Computed values

- substitutional F at the O site in a-InGaZnO with In:Ga:Zn = 5:1:3, site: O, original coordination: 2 Zn (1.90, 2.10 Å) + 2 In (2.11, 2.15 Å), Fermi level: CBM, reference states: ½F$_2$ and ½O$_2$: DD-PBE0 (remark: a learned potential made the glass; not checked against measurements; one site in one model) formation energy at charge +1 -0.92 eV, formation energy at charge -1 1.25 eV
- chlorine incorporated in place of oxygen in a low-density amorphous InGaZnO$_4$ network (mass density 5.53 g/cm³), Fermi energy at the conduction band edge, ½Cl$_2$ and ½O$_2$ reference states, O site formerly bound to Ga (1.86 Å), Zn (1.96 Å), In (2.11 Å): r2SCAN (remark: a learned potential made the glass; not checked against measurements; one site in one model) formation energy at charge +1 0.90 eV
- interstitial H near the interfaces of the Si(110)/SiO$_2$/HfO$_2$ stack, 1.7 Å into the amorphous SiO2 from interface 4, the lower (110) face of Si against SiO2, bonded to 1 O at charge +1, bonded to 2 Hf at charge -1, Fermi level at the VBM of Si, against H2 molecules: HISS (remark: one site in one model; its depth differs with its charge; not checked against measurements) formation energy of the defect with charge q = -1 2.48 eV
- CHCHCHC adsorbed on Al-terminated Al3Ti(110): r²SCAN+rVV10//rev-vdW-DF2 (remark: the same calculation in rev-vdW-DF2 missed its lab check) formation energy relative to CH$_4$(g) and H$_2$(g) 5.16 eV
- V_O defect in amorphous In-Ga-Zn oxide, In/Ga/Zn = 2/1/1, mean over sites, Fermi level at the conduction band minimum, against ½O$_2$: HISS (remark: a learned potential made the glass; not checked against measurements; some of its traps are shallow in r2SCAN, and may ionise in a larger cell) formation energy at charge 0 3.91 eV
- adsorbed CH$_2$CHCC on Ru(10$\bar{1}$5): optB88-vdW//rev-vdW-DF2 (remark: the same calculation in rev-vdW-DF2 missed its lab check) formation energy relative to CH$_4$(g) and H$_2$(g) 3.00 eV
- SiClN(C(CH3)(NCH3))(CH3) adsorbed on Si-terminated IrSi(011) (axes b < a < c): r²SCAN+rVV10//rev-vdW-DF2 (remark: the same calculation in rev-vdW-DF2 missed its lab check) E$_f$ vs. CH$_4$(g), NH$_3$(g), SiH$_4$(g), HCl(g) and H$_2$(g) 0.23 eV
- cyclo[CCHCHCHCHCH] adsorbed on Rh(111): rev-vdW-DF2 (remark: this method missed its lab check) formation energy relative to CH$_4$(g) and H$_2$(g) 5.12 eV
- cyclo[C(CH2)CHCHCHCHCH] adsorbed on Mo(110) precovered with 9.1 O per nm², slab area 1.75 × 10⁻¹⁴ cm² per cell: optB88-vdW//rev-vdW-DF2 (remark: the same calculation in rev-vdW-DF2 missed its lab check on clean surfaces) formation energy relative to CH$_4$(g) and H$_2$(g) 5.73 eV
- CH$_3$C adsorbed on Ni-terminated δ-Ni$_2$Si(100) (axes b < a < c): optB88-vdW//rev-vdW-DF2 (remark: the same calculation in rev-vdW-DF2 missed its lab check) formation energy relative to CH$_4$(g) and H$_2$(g) 2.13 eV
- MoI on the Si-terminated (110) surface of Mo$_5$Si$_3$: RPBE//rev-vdW-DF2 (remark: the same calculation in rev-vdW-DF2 missed its lab check) ΔE$_f$ (vs. Mo(s), HI(g), H$_2$(g)) -0.57 eV
- Hf(HN(CH3)2)(N(CH3)2)N adsorbed on Hf/N-terminated HfN(100): rev-vdW-DF2 (remark: this method missed its lab check; the program warned about an electronic state) reaction energy to form it from solid hafnium and gaseous CH$_4$, NH$_3$ and H$_2$ 0.83 eV
- Ir adatom on O-precovered Ir(111) (7.8 O/nm²), slab area 1.03 × 10⁻¹⁴ cm² per cell: RPBE//rev-vdW-DF2 (remark: the same calculation in rev-vdW-DF2 missed its lab check on clean surfaces) formation energy with respect to Ir(s) 0.95 eV, ΔΔE_ads vs. clean surface (positive = weaker binding) -0.76 eV
- BBB on the Al-terminated (100) surface of RuAl: r²SCAN+rVV10//rev-vdW-DF2 (remark: the same calculation in rev-vdW-DF2 missed its lab check) formation energy relative to BH$_3$(g) and H$_2$(g) -0.95 eV
- SiFN(CH$_3$)$_2$ on the Si-terminated (110) surface of Mo$_3$Si: rev-vdW-DF2 (remark: this method missed its lab check) E$_f$ vs. CH$_4$(g), NH$_3$(g), SiH$_4$(g), HF(g) and H$_2$(g) -1.09 eV
- COOH(ads) on Si-terminated WSi$_2$(112), tetragonal phase: RPBE//rev-vdW-DF2 (remark: the same calculation in rev-vdW-DF2 missed its lab check) formation energy relative to H$_2$O(g), CH$_4$(g) and H$_2$(g) 2.10 eV